Crystal; Symmetry; Functional; Result; observed
RbK2DyV2O8; P-3m1; r2SCAN shifted to the HSE06 gap; "RI at 589 nm (polarization ⊥ c) 1.84; index of refraction along c at a wavelength of 589 nm 1.91"; -
orthorhombic WO3; Pbcn; hybrid DFT (HSE06); calculated VBM–CBM gap 2.90 eV; WO3 (P21/c): band gap 2.7 eV (indirect)
BiCoRhO6; P312; r2SCAN+U; "minimum cobalt–oxygen bond distance d_min 1.88 Å; minimum rhodium–oxygen bond distance d_min 1.94 Å; minimum bismuth–oxygen bond distance d_min 2.24 Å"; -
Ni3PtO; Pm-3m; DFT (r2SCAN); V/N 11.3 Å³ per atom; -
Sc3PuS6; P21/m; DFT (r2SCAN); me* 1.90 mₑ; -
AgIn(SeO4)2; R-3; DFT (r2SCAN); V/N 13.3 Å³ per atom; -
C28H32O4S2; P-1; r2SCAN+rVV10; "rigidity modulus 5.6 GPa; Young's modulus of elasticity 14.5 GPa; Poisson's ratio 0.29; theoretical density 1.39 g/cm³; bulk modulus −V(∂P/∂V) 10.5 GPa; universal anisotropic index 4.8"; -
HfRhGe2; Pbam; DFT (r2SCAN); "NN Ge–Ge separation 2.42 Å; minimum rhodium–germanium bond distance d_min 2.48 Å; minimum hafnium–germanium bond distance d_min 2.73 Å"; -
Ba2Fe7O18; P-1; r2SCAN+U; "zz component of the Ba electric-field-gradient tensor in its principal axis system -3.41 ×10²¹ V/m²; (Vxx − Vyy)/Vzz at the Ba site 0.51; magnitude of CQ(Ba) 19.5 MHz; highest nuclear quadrupole resonance frequency of barium 10.2 MHz"; -
MnCo3; Fm-3m; DFT (r2SCAN); "real part of the dielectric function at 633 nm -13; imaginary permittivity ε″ at 633 nm 22"; -
CdSb2F8; C2/m; r2SCAN+rVV10; "zz component of the Cd electric-field-gradient tensor in its principal axis system 5.07 ×10²¹ V/m²; (Vxx − Vyy)/Vzz at the Cd site 0.69; zz component of the Sb electric-field-gradient tensor in its principal axis system -32.3 ×10²¹ V/m²; (Vxx − Vyy)/Vzz at the Sb site 0.18; magnitude of CQ(Sb) 423 MHz; highest nuclear quadrupole resonance frequency of antimony 126 MHz"; -
Ba3ZnRu2O9; P63/mmc; DFT (r2SCAN); "stiffness coefficient c11 203 GPa; stiffness coefficient c12 87.4 GPa; stiffness coefficient c13 71.4 GPa; stiffness coefficient c33 222 GPa; stiffness coefficient c44 40.5 GPa"; -
BaPd2Si2; C2/m; DFT (r2SCAN); "real part of the dielectric function at 633 nm -0.73; imaginary permittivity ε″ at 633 nm 16"; -
VCrMn; P4mm; DFT (r2SCAN); average imaginary part of the interband relative permittivity (800–2500 nm) 28; -
Zn2AlCr3Se8; R-3m; hybrid DFT (HSE06); calculated direct gap Eg^dir 1.95 eV; -
Ti3O4; Fmm2; r2SCAN+U; "avg. Bader vol. (Ti) 8.3 Å3; avg. Bader vol. (O) 12.1 Å3"; -
Cs2HgBr3Cl; Immm; r2SCAN+rVV10 shifted to the HSE06 gap; "calculated E_onset − Eg 1.07 eV; direct absorption onset at α = 10 μm⁻¹ 3.42 eV; optical absorption coefficient for vertical transitions at a wavelength of 589 nm 0.00 per μm; ideal solar conversion efficiency of a 0.5 micron thick PV cell without phonon-assisted absorption 2.0 %"; -
Ca3Si9B36C; R3m; DFT (r2SCAN); "hydrostatic pressure coefficient of the energy gap -8.5 meV/GPa; calculated band gap volume deformation potential 1.42 eV; calculated V(∂Eg^dir/∂V) 1.16 eV; bulk modulus −V(∂P/∂V) 168 GPa"; -
Ag2PdCr2S6; C2/m; DFT (r2SCAN); "rigidity modulus 15.4 GPa; Young's modulus of elasticity 41.4 GPa; Poisson's ratio 0.34; theoretical density 4.57 g/cm³; bulk modulus −V(∂P/∂V) 26.9 GPa; universal anisotropic index 28"; -
V9Te8; P1; DFT (r2SCAN); energy separation to the next valence band of the same spin 0.01 eV; -
UCoAs2; P4/nmm; DFT (r2SCAN); "unscreened plasma energy of the conduction electrons 3.62 eV; lowest of the three principal unscreened plasma energies 1.31 eV; lowest bulk plasmon energy 17.60 eV; percentage of solar radiation absorbed by an opaque slab 47 %; visible light transmittance of a 10 nm film 25 %; width of the hyperbolic region 0.00 eV"; -
CoNiGe2; Pmc2_1; DFT (r2SCAN); N(EF) 0.23 per eV per atom; -
Na2ScCrF8; Cmmm; r2SCAN+U; me* 29.00 mₑ; -
HfTiW4; F-43m; DFT (r2SCAN); "real part of the dielectric function at 633 nm 8.5; imaginary permittivity ε″ at 633 nm 35"; -